Within r2SCAN+D4, SrAu2SiSe4 in I222 is found to have a ΔE_f of -0.79 eV/atom.
Within DFT-LDA, a sheet of In4Al3GaS6Se2 (remark: doubtful: it includes the strain energy of another functional's geometry) is found to have an alloy formation energy referenced to the corresponding In2Ga2S3Se and In2Al2S3Se sheets of 5.314 meV atom⁻¹.
Within PET-OMat-S (machine-learned potential), VGeO4 in I41md is found to have a Debye temperature from elastic constants of 734.6 K.
The (101) facet of thorium nitride chloride (ThNCl) in P4/nmm (10.5 Å thick) was studied in PET-MAD-S 1.6 (machine-learned potential) (remark: doubtful: the cell's symmetry or starting geometry may have kept it from a lower structure), where its E_surf equals 1.14 J/m².
Within mBEEF, the (110) facet of CsCl-type LiTl (7.2 Å thick) is found to have an electronic DOS in a window of about ±0.2 eV centered on the Fermi energy of 0.434 states/eV per atom.
wolframite-type ferrous molybdate in P2/c was studied in GGA-PBEsol, where its lowest zone-center optical phonon frequency (negative if imaginary) equals 106.1 cm⁻¹.
Within HSE, the (110) facet of iridium rhodium zinc silicide (IrRhZnSi) in F-43m (6.3 Å thick) (remark: doubtful: it includes the strain energy of another functional's geometry) is found to have an E_surf of 1.49 J/m².
the Mo-Rh-Al compound MoRh3Al2 in P4/mmm was studied in GGA-PBEsol, where its average volume per atom equals 13.5 Å^3/atom.
Within r²SCAN, the (010) facet of ferrous tantalate (FeTa2O6) in C2/m (3.8 Å thick) is found to have an electron affinity (EA) of 3.59 eV.
Cd3ZnSTe3 in R3m was studied in DFT-LDA, where its calculated E_gap (HOMO-LUMO) equals 0.110 eV.
A neutral As-on-Al antisite (site 5 of 5) in InAl5As5Sb in Pm (24-atom cell, from the pure elements) was studied in GGA-PBEsol, where its formation enthalpy equals 2.07 eV.
I substituting for Cl (site 1 of 3) in CsCaMnCl6 in C2 (1 in 18) was studied in evGW@r2SCAN (remark: doubtful), where its calculated largest spacing between adjacent energy levels near the Fermi level equals 4.081 eV.
Within DFT-LDA, ScAu2Al in Fm-3m is found to have an electronic DOS in a window of about ±0.2 eV centered on the Fermi energy of 0.454 states/eV per atom and an average Fermi velocity of 7.060 10⁵ m/s.
Within PET-OMat-S (machine-learned potential), the (110) facet of Pd-Cu compound Pd2Cu in I4/mmm (9.6 Å thick) is found to have an E_surf of 1.55 J/m².
A Nb_{Ta} center in Sc-Ta-Fe compound ScTaFe4 in F-43m (sublattice concentration 1/4) was studied in MS-B86bl (remark: doubtful: it includes the strain energy of another functional's geometry), where its energy of substitution equals 0.08 eV.
Within MACE-MPA-0 (machine-learned potential), IrSbTe in Pca21 is found to have a G_H of 73.18 GPa, a Hill-averaged Young's modulus of 183.0 GPa, an ω_max(Γ) of the simulation cell of 194.7 cm⁻¹, a Poisson's ratio (Voigt–Reuss–Hill average) of 0.250, a longitudinal sound velocity v_l (polycrystalline) of 4.511 km s⁻¹ and an isotropic aggregate V_S of 2.604 km s⁻¹.